[r²SCAN] Ba5Cr5O14 (P-3m1), W substituting for Cr (site 3 of 3), 1 in 5 (remark: not the ground state): unit cell dimension a = 5.774 Å, length of lattice vector c = 12.14 Å, avg. dopant–NN distance (4 neighbors) = 1.836 Å, change in average atomic volume = 3.150 %
[r2SCAN+D3(BJ)] 2H-molybdenum(IV) selenide (P6₃/mmc, No. 194), gallium replacing molybdenum, 1 in every 8 substituted: unit cell dimension a = 3.352 Å, length of lattice vector c = 12.87 Å, avg. dopant–NN distance (6 neighbors) = 2.567 Å, change in average atomic volume = 2.021 %
[r²SCAN] orthorhombic Al₂NP (Pmn2₁, No. 31): unit cell dimension a = 3.423 Å, cell parameter along the b axis = 6.171 Å, length of lattice vector c = 5.534 Å, density = 2.811 g cm⁻³, average nearest-neighbor distance ⟨dNN⟩ = 2.016 Å, mean P–neighbor distance (4 nearest neighbors) = 2.300 Å
[HSE] monoclinic BaCuSbSe₃ (P2₁/m, No. 11): unit cell dimension a = 8.852 Å, cell parameter along the b axis = 4.174 Å, length of lattice vector c = 9.194 Å, density = 5.661 g cm⁻³, average nearest-neighbor distance ⟨dNN⟩ = 2.753 Å, lattice angle β of the conventional cell = 104.9 deg
[r²SCAN] triclinic CdHgSe₂ (P1, No. 1), gold replacing mercury (site 1 of 2), 1 in every 8 substituted: unit cell dimension a = 4.342 Å, cell parameter along the b axis = 7.499 Å, length of lattice vector c = 7.531 Å, avg. dopant–NN distance (4 neighbors) = 2.585 Å, change in average atomic volume = -0.975 %
[r²SCAN] rhombohedral Hf₂ZrTi₅N₈ (R3m, No. 160): unit cell dimension a = 3.087 Å, length of lattice vector c = 60.24 Å
[GGA-PBEsol] monoclinic MgCd₂ZnTe₄ (Pm, No. 6), antimony replacing zinc, 1 in every 4 substituted: unit cell dimension a = 7.717 Å, cell parameter along the b axis = 4.637 Å, length of lattice vector c = 7.817 Å, avg. dopant–NN distance (4 neighbors) = 2.998 Å, change in average atomic volume = 2.590 %
[r2SCAN+D3(BJ)] Hf2SnS3Se3 (P3m1): unit cell dimension a = 3.704 Å, length of lattice vector c = 18.16 Å